Calculated properties

Compound, Case, Functional, Result
Si2N2O, "N recoil, sinoite (c < b < a), bonded to 3 Si, 200-atom model, 0 K, kick ~3° from [100], 59° from aiming at a bonded neighbour, trajectory line 1.1 Å from the O atom 2.5 Å ahead", r²SCAN molecular dynamics, peak kinetic energy of the most energetic secondary recoil for a primary recoil of 11.9 eV 0.8 eV; peak kinetic energy of the most energetic secondary recoil for a primary recoil of 14.3 eV 1.1 eV; peak kinetic energy of the most energetic secondary recoil for a primary recoil of 17.2 eV 1.8 eV; peak kinetic energy of the most energetic secondary recoil for a primary recoil of 18.8 eV 1.0 eV; peak kinetic energy of the most energetic secondary recoil for a primary recoil of 20.6 eV 1.7 eV
WS2, "recoiling S atom, 2H polytype, bonded to 3 W, 150-atom cell at 0 K, at r2SCAN+rVV10's lattice, kicked along [-1 0.04 0.96 0.42], 4° from pointing at a bonded neighbour, on a line that passes 0.2 Å from the W atom 2.4 Å ahead", r²SCAN molecular dynamics, peak kinetic energy of the most energetic secondary recoil for a primary recoil of 6.91 eV 2.3 eV; peak kinetic energy of the most energetic secondary recoil for a primary recoil of 9.95 eV 3.5 eV; peak kinetic energy of the most energetic secondary recoil for a primary recoil of 14.3 eV 5.2 eV; peak kinetic energy of the most energetic secondary recoil for a primary recoil of 15.7 eV 5.8 eV; peak kinetic energy of the most energetic secondary recoil for a primary recoil of 17.2 eV 6.4 eV